crystal  case  method  remark  activation barrier relative to the adsorbed reactant [eV]  energy of the activated complex relative to the reactant in the gas phase [eV]
the reaction Ru(Me-amd)2(CO)2* → Ru(CH3NC(CH3)NCH2)(Me-amd)(CO)2* + H* on Ru(0001) precovered with 10.1 H per nm²  1.59 nm² cell, Me-amd: N,N'-dimethylacetamidinate  r2SCAN+rVV10//rev-vdW-DF2  the same calculation in rev-vdW-DF2 missed its lab check on clean surfaces' barriers; a stray imaginary mode, so a lower structure may lie near; the search may have missed a lower arrangement of the layer  0.66  -3.72